First-principles data

LDA (VWN) gives WMo [P21/m] (remark: doubtful: it includes the strain energy of another functional's geometry) a ΔE (vs. Cmmm phase) of 0.68 meV/atom. r2SCAN+rVV10 gives V4C3 [C2/m] (remark: doubtful: it includes the strain energy of another functional's geometry) a ΔE (vs. Cmmm phase) of 39.65 meV/atom. DFT (LDA) gives tantalum pentoxide [Pbam] a ΔE (vs. Cmmm phase) of 133.2 meV/atom. hybrid DFT (HSE06) predicts that NbW [Pm-3m] (remark: doubtful: it includes the strain energy of another functional's geometry) has a ΔE (vs. Cmmm phase) of 21.81 meV/atom. RPA@r2SCAN gives VW [Fd-3m] a ΔE (vs. Cmmm phase) of -11.27 meV/atom. MEAM (force field) gives Pt3Cu [I4/mmm] a ΔE (vs. Cmmm phase) of -10.54 meV/atom.